Computed values

Within r²SCAN, Sr2Au4Ga3Al in P-4m2 is found to have a per-atom electron population of the occupied Al(3p) states of 2.4 and an occupied Al 3p band center relative to the Fermi level of -3.06 eV. Within r²SCAN, ordered Hf0.75Zr0.25Nb2 in R3m is found to have a per-atom electron population of the occupied Hf(5d) states of 2.7, an occupied Hf 5d band center relative to the Fermi level of -1.10 eV, a per-atom electron population of the occupied Zr(4d) states of 2.9, an occupied Zr 4d band center relative to the Fermi level of -1.03 eV, a per-atom electron population of the occupied Nb(4d) states of 4.4 and an occupied Nb 4d band center relative to the Fermi level of -1.46 eV. KCdAu3(CN)6 in P312 was studied in r²SCAN, where its per-atom electron population of the occupied C(2p) states equals 2.5, its band center ε_2p − E_VBM of occupied C states equals -3.99 eV, its per-atom electron population of the occupied N(2p) states equals 3.7 and its band center ε_2p − E_VBM of occupied N states equals -3.61 eV. Within r²SCAN, Ir2V5Ta in P-4m2 is found to have a per-atom electron population of the occupied Ta(5d) states of 4.1, an occupied Ta 5d band center relative to the Fermi level of -2.82 eV, a per-atom electron population of the occupied V(3d) states of 3.9, an occupied V 3d band center relative to the Fermi level of -1.93 eV, a per-atom electron population of the occupied Ir(5d) states of 7.8 and an occupied Ir 5d band center relative to the Fermi level of -3.99 eV. LiTiO5P in Pnma was studied in r²SCAN, where its per-atom electron population of the occupied Ti(3d) states equals 2.0, its band center ε_3d − E_VBM of occupied Ti states equals -3.03 eV, its per-atom electron population of the occupied P(3p) states equals 1.0, its band center ε_3p − E_VBM of occupied P states equals -5.25 eV, its per-atom electron population of the occupied O(2p) states equals 5.0 and its band center ε_2p − E_VBM of occupied O states equals -2.63 eV. Within r²SCAN, V4GeC2P in P-6m2 is found to have a per-atom electron population of the occupied C(2p) states of 3.3, an occupied C 2p band center relative to the Fermi level of -4.68 eV, a per-atom electron population of the occupied P(3p) states of 3.6 and an occupied P 3p band center relative to the Fermi level of -4.56 eV. Within r²SCAN, Ba2Ti3Ir4O18 in P21/c is found to have a per-atom electron population of the occupied O(2p) states of 4.9 and a band center ε_2p − E_VBM of occupied O states of -3.86 eV. Within r²SCAN+rVV10, C10H6Cu3N16O4 in P21/c is found to have a per-atom electron population of the occupied Cu(3d) states of 9.3, a band center ε_3d − E_VBM of occupied Cu states of -2.47 eV, a per-atom electron population of the occupied C(2p) states of 2.2, a band center ε_2p − E_VBM of occupied C states of -6.26 eV, a per-atom electron population of the occupied O(2p) states of 4.7 and a band center ε_2p − E_VBM of occupied O states of -4.42 eV. YLi2RbBr6 in R3 was studied in r²SCAN+rVV10, where its per-atom electron population of the occupied Rb(4p) states equals 6.0, its band center ε_4p − E_VBM of occupied Rb states equals -8.87 eV, its per-atom electron population of the occupied Y(4d) states equals 1.6, its per-atom electron population of the occupied Br(4p) states equals 5.6 and its band center ε_4p − E_VBM of occupied Br states equals -1.19 eV. Within r²SCAN+rVV10, MnBiNaSe3 in P2_1/m is found to have a per-atom electron population of the occupied Bi(6s) states of 2.0, a band center ε_6s − E_VBM of occupied Bi states of -10.23 eV, a per-atom electron population of the occupied Bi(6p) states of 2.3, a per-atom electron population of the occupied Mn(3d) states of 5.4, a band center ε_3d − E_VBM of occupied Mn states of -2.61 eV and a per-atom electron population of the occupied Se(4p) states of 4.8. Within r²SCAN, Zn8PtCa3 in R-3m is found to have a per-atom electron population of the occupied Pt(5d) states of 9.4, an occupied Pt 5d band center relative to the Fermi level of -3.36 eV, a per-atom electron population of the occupied Zn(3d) states of 10 and an occupied Zn 3d band center relative to the Fermi level of -7.50 eV. Within r²SCAN, RhPrGe in Pnma is found to have a per-atom electron population of the occupied Ge(4p) states of 2.8 and an occupied Ge 4p band center relative to the Fermi level of -2.88 eV. Within r²SCAN+U+rVV10, FeMnKCl6 in P312 is found to have a per-atom electron population of the occupied Cl(3p) states of 5.6 and a band center ε_3p − E_VBM of occupied Cl states of -2.32 eV. Within r²SCAN+U, Co2La3CaO8 in Cm is found to have a per-atom electron population of the occupied O(2p) states of 5.0 and a band center ε_2p − E_VBM of occupied O states of -2.94 eV. Zr6ZnAl in P4/mmm was studied in r²SCAN, where its per-atom electron population of the occupied Zr(4d) states equals 3.2, its occupied Zr 4d band center relative to the Fermi level equals -1.42 eV, its per-atom electron population of the occupied Zn(3d) states equals 9.9, its occupied Zn 3d band center relative to the Fermi level equals -6.79 eV, its per-atom electron population of the occupied Al(3p) states equals 2.5 and its occupied Al 3p band center relative to the Fermi level equals -2.15 eV. Mg9Sc2Sr in R-3m was studied in r²SCAN, where its per-atom electron population of the occupied Sc(3d) states equals 1.9 and its occupied Sc 3d band center relative to the Fermi level equals -0.81 eV.